Calculated properties

We ran ωB97M-V/C-PCM//B3LYP-D4 on the breaking of the Si-N bond by H₂F₃⁻(aq) in SiN_x modeled as the cluster Si(NH₂)₃-NH₂ (associative attack at 1 molar etchant, with 3 more water molecules included explicitly) (remark: this method missed its lab check; the change with temperature is unreliable; ωB97M-V's Si-N barriers are far below those from measured etch rates) and found that its log10 of the per-bond transition state theory rate in s⁻¹ at 80 °C in 1 M etchant is 6.7.
When the aqueous cleavage of the Si-N bond of Si(OH)2-NH in the ring Si(OH)2NH(SiH2NH)3 (a cluster model of silicon nitride) by F⁻ (3 further explicit waters, etchant at 1 mol/L, associative path) is calculated with LC-ωPBE-D3(BJ)/SMD//B3LYP-D4 (remark: this method missed its lab check; the change with temperature is unreliable; ωB97M-V's Si-N barriers are far below those from measured etch rates), the log10 of the per-bond transition state theory rate in s⁻¹ at 80 °C in 1 M etchant is -1.3.
We ran PBE0-D3(BJ)/SMD//B3LYP-D4 on the aqueous cleavage of the Si-Si bond of Si(OH)3-SiH3 (a cluster model of silicon) by F⁻ (1 further explicit water, etchant at 1 mol/L, associative path) (remark: this method missed its lab check; the change with temperature is unreliable; with so few waters the separated reactants lie too high, so the etchant seems too reactive) and found that its log10 of the per-bond transition state theory rate in s⁻¹ at 80 °C in 1 M etchant is 8.7.
We ran LC-ωPBE-D3(BJ)/SMD//B3LYP-D4 on the aqueous oxidation of the Si-H bond of SiH(SiH3)2-H (a cluster model of silicon) by H2O2 with H3O⁺ (3 additional explicit water molecules, 1 M preassociated etchant, single-step oxidation) (remark: this method missed its lab check; the change with temperature is unreliable) and found that its log10 k (Eyring, per bond, k in s⁻¹, 80 °C, 1 M preassociated etchant) is -12.8.
We ran r2SCAN-D4/SMD//B3LYP-D4 on the Si–H cleavage reaction of SiHF₂-H with HF₂⁻ in water (associative attack at 1 molar etchant, with 3 more water molecules included explicitly) (remark: this method missed its lab check; the change with temperature is unreliable) and found that its log10 of the per-bond transition state theory rate in s⁻¹ at 80 °C in 1 M etchant is 7.6.
We ran ωB97M-V/C-PCM//B3LYP-D4 on the solution-phase Si-Si bond oxidation of SiH₂(OH)-SiF₃ (Si cluster model, oxidizer: H₂O₂, solvent: water) (explicit solvation by 3 extra waters, 1 molar etchant, oxidation in more than one elementary step) (remark: this method missed its lab check; the change with temperature is unreliable) and found that its log10 of the per-bond transition state theory rate in s⁻¹ at 80 °C in 1 M etchant is 2.8.
We ran DLPNO-CCSD(T)/CBS//B3LYP-D4 plus ωB97M-V/SMD solvation on the wet chemical oxidation of the Si-Sn bond in SiGeSn (cluster model SiH₃-SnH₃) by HO₂⁻ in water (explicit solvation by 3 extra waters, 1 molar etchant, oxidation in more than one elementary step) (remark: this method missed its lab check; the change with temperature is unreliable) and found that its log10 of the per-bond transition state theory rate in s⁻¹ at 80 °C in 1 M etchant is 6.3.
We ran PBE0-D3(BJ)/SMD//B3LYP-D4 on the breaking of the Si-N bond by HF₂⁻(aq) in SiN_x modeled as the cluster Si(NH₂)F₂-NH₂ (associative attack at 1 molar etchant, with 3 more water molecules included explicitly) (remark: this method missed its lab check; the change with temperature is unreliable; ωB97M-V's Si-N barriers are far below those from measured etch rates) and found that its log10 of the per-bond transition state theory rate in s⁻¹ at 80 °C in 1 M etchant is 5.7.
When the cleavage of the Zr–O bond by aqueous HF₂⁻ in the Zr(OH)₃-OZr(OH)₃ cluster model of ZrO₂ (plus 3 explicit H2O, etchant conc. 1 M, route beginning with attachment of the incoming group to the metal) is calculated with ωB97M-V/C-PCM//B3LYP-D4 (remark: this method missed its lab check; the change with temperature is unreliable; the metal has fewer neighbors than in many solids, so may react far more easily than its film; the metal may hold too few waters; ωB97M-V's barriers on metals are below measured ones; forms with a further bridge, which can be much lower, were left out), the log10 of the per-bond transition state theory rate in s⁻¹ at 80 °C in 1 M etchant is 3.0.
When Ge-Ge scission by HF₂⁻(aq) (Ge model cluster: GeH(OH)₂-GeH₃) (associative attack at 1 molar etchant, with 3 more water molecules included explicitly) is calculated with PBE0-D3(BJ)/SMD//B3LYP-D4 (remark: this method missed its lab check; the change with temperature is unreliable; ωB97M-V's barriers for Ge and SiGe are far above those from measured etch rates), the log10 of the per-bond transition state theory rate in s⁻¹ at 80 °C in 1 M etchant is -6.7.
We ran PBE0-D3(BJ)/SMD//B3LYP-D4 on the aqueous cleavage of the Zr-O bond of Zr(OH)3-OZr(OH)3 (a cluster model of ZrO2) by HF2⁻ with NH4⁺ (3 further explicit waters, etchant at 1 mol/L, its parts already together, a path on which the metal first binds the new group) (remark: this method missed its lab check; the change with temperature is unreliable; rough, as its top isn't a saddle; the metal has fewer neighbors than in many solids, so may react far more easily than its film; the metal may hold too few waters; ωB97M-V's barriers on metals are below measured ones; forms with a further bridge, which can be much lower, were left out) and found that its log10 k (Eyring, per bond, k in s⁻¹, 80 °C, 1 M preassociated etchant) is 6.7.
We ran ωB97M-V/C-PCM//B3LYP-D4 on the Ga(OH)₂(H₂O)-OGa(OH)₂(H₂O) + HF₂⁻ + NH₄⁺ reaction (aqueous, Ga-O cleavage, Ga₂O₃ cluster model) (reactants plus 3 explicit H2O, preformed etchant complex conc. 1 M, incoming group attaches to the metal first) (remark: this method missed its lab check; the change with temperature is unreliable; the metal has fewer neighbors than in many solids, so may react far more easily than its film; the metal may hold too few waters; ωB97M-V's barriers on metals are below measured ones; forms with a further bridge, which can be much lower, were left out) and found that its log10 k (Eyring, per bond, k in s⁻¹, 80 °C, 1 M preassociated etchant) is 8.6.
We ran ωB97M-V/C-PCM//B3LYP-D4 on the aqueous cleavage of the Si-H bond of Si(SiH3)(CH3)(OH)-H (a cluster model of silicon with carbon) by HF (associative attack at 1 molar etchant, with 3 more water molecules included explicitly) (remark: this method missed its lab check; the change with temperature is unreliable) and found that its log10 of the per-bond transition state theory rate in s⁻¹ at 80 °C in 1 M etchant is 0.0.
We ran PBE0-D3(BJ)/SMD//B3LYP-D4 on the aqueous cleavage of the Ga-O bond of Ga(OH)2(H2O)-OIn(OH)2(H2O) (a cluster model of an oxide of In, Ga, Zn or Sn, such as IGZO or ITO) by oxalic acid (3 further explicit waters, etchant at 1 mol/L, a path on which the metal first binds the new group) (remark: this method missed its lab check; the change with temperature is unreliable; the metal has fewer neighbors than in many solids, so may react far more easily than its film; the metal may hold too few waters; ωB97M-V's barriers on metals are below measured ones; forms with a further bridge, which can be much lower, were left out) and found that its log10 of the per-bond transition state theory rate in s⁻¹ at 80 °C in 1 M etchant is 4.6.
When the reaction SiH₂(SiH₃)-SiH₃ + F⁻ (Si-Si cleavage, aqueous, Si cluster model) (associative attack at 1 molar etchant, with 3 more water molecules included explicitly) is calculated with DLPNO-CCSD(T)/CBS//B3LYP-D4 plus ωB97M-V/SMD solvation (remark: this method missed its lab check; the change with temperature is unreliable; rough, as its top isn't a saddle), the log10 of the per-bond transition state theory rate in s⁻¹ at 80 °C in 1 M etchant is -4.9.
When Ge–Ge bond scission in the Ge model cluster Ge(GeH₃)(OH)₂–GeH₃ by F⁻(aq) (reactants plus 3 explicit H2O, etchant conc. 1 M, direct non-adduct route) is calculated with LC-ωPBE-D3(BJ)/SMD//B3LYP-D4 (remark: this method missed its lab check; the change with temperature is unreliable; ωB97M-V's barriers for Ge and SiGe are far above those from measured etch rates), the log10 of the per-bond transition state theory rate in s⁻¹ at 80 °C in 1 M etchant is -8.2.
When the aqueous cleavage of the Ge-Si bond of GeH-Si at a corner of a ten-atom cage cut from silicon and capped with H, as on a (111) face, with Si elsewhere (a cluster model of SiGe) by HF (reactants plus 3 explicit H2O, etchant conc. 1 M, direct non-adduct route) is calculated with PBE0-D3(BJ)/SMD//B3LYP-D4 (remark: this method missed its lab check; the change with temperature is unreliable; ωB97M-V's barriers for Ge and SiGe are far above those from measured etch rates), the log10 of the per-bond transition state theory rate in s⁻¹ at 80 °C in 1 M etchant is -16.0.
When the breaking of the Si-N bond by HF₂⁻(aq) in SiN_x modeled as the cluster Si(OH)₃-N(SiH₃)₂ (associative attack at 1 molar etchant, with 3 more water molecules included explicitly) is calculated with DLPNO-CCSD(T)/CBS//B3LYP-D4 plus ωB97M-V/SMD solvation (remark: this method missed its lab check; the change with temperature is unreliable; ωB97M-V's Si-N barriers are far below those from measured etch rates), the log10 of the per-bond transition state theory rate in s⁻¹ at 80 °C in 1 M etchant is -0.2.
We ran LC-ωPBE-D3(BJ)/SMD//B3LYP-D4 on the cleavage of the Ge–Si bond by aqueous HF₂⁻ in the GeF₃-SiH₃ cluster model of SiGe (associative attack at 1 molar etchant, with 3 more water molecules included explicitly) (remark: this method missed its lab check; the change with temperature is unreliable; ωB97M-V's barriers for Ge and SiGe are far above those from measured etch rates) and found that its log10 of the per-bond transition state theory rate in s⁻¹ at 80 °C in 1 M etchant is -9.6.
We ran LC-ωPBE-D3(BJ)/SMD//B3LYP-D4 on the aqueous cleavage of the Si-O bond of SiF3-OSi(OSiH3)3 (a cluster model of SiO2) by HF with H3O⁺ (3 further explicit waters, etchant at 1 mol/L, its parts already together, associative path) (remark: this method missed its lab check; the change with temperature is unreliable) and found that its log10 k (Eyring, per bond, k in s⁻¹, 80 °C, 1 M preassociated etchant) is 3.4.
When the aqueous cleavage of the Si-Si bond of Si(SiH3)2(OH)-SiH3 (a cluster model of silicon) by acid hydrolysis with H3O⁺ (3 further explicit waters, etchant at 1 mol/L, direct path with no adduct) is calculated with DLPNO-CCSD(T)/CBS//B3LYP-D4 plus ωB97M-V/SMD solvation (remark: this method missed its lab check; the change with temperature is unreliable; probably too high, as the hydronium must stay beside the bond), the log10 of the per-bond transition state theory rate in s⁻¹ at 80 °C in 1 M etchant is -15.0 and the log10 of the per-bond transition state theory rate in s⁻¹ at 160 °C in 1 M etchant is -11.9.
We ran r2SCAN-D4/SMD//B3LYP-D4 on the aqueous cleavage of the Si-N bond of Si(NH2)-NH at a corner of the cage Si4(NH)6, whose other corners bear H (a cluster model of silicon nitride) by water (3 further explicit waters, in pure water, associative path) (remark: this method missed its lab check; the change with temperature is unreliable; ωB97M-V's Si-N barriers are far below those from measured etch rates) and found that its lg(k/s⁻¹) per bond from Eyring theory in pure H2O at 80 °C is 1.4 and its lg(k/s⁻¹) per bond from Eyring theory in pure H2O at 160 °C is 1.9.
When the aqueous cleavage of the Si-C bond of Si(OH)3-CH2Cl (a cluster model of a low-k film, as made or after a plasma) by acid hydrolysis with H3O⁺ (reactants plus 3 explicit H2O, etchant conc. 1 M, direct non-adduct route) is calculated with PBE0-D3(BJ)/SMD//B3LYP-D4 (remark: this method missed its lab check; the change with temperature is unreliable; probably too high, as the hydronium must stay beside the bond), the log10 of the per-bond transition state theory rate in s⁻¹ at 80 °C in 1 M etchant is -17.6 and the log10 of the per-bond transition state theory rate in s⁻¹ at 160 °C in 1 M etchant is -13.9.
We ran PBE0-D3(BJ)/SMD//B3LYP-D4 on the aqueous cleavage of the Si-C bond of SiF-CH2 at a corner of the cage Si4(CH2)6, whose other corners bear H (a cluster model of SiC) by HF2⁻ (associative attack at 1 molar etchant, with 3 more water molecules included explicitly) (remark: this method missed its lab check; the change with temperature is unreliable) and found that its log10 of the per-bond transition state theory rate in s⁻¹ at 80 °C in 1 M etchant is -13.2.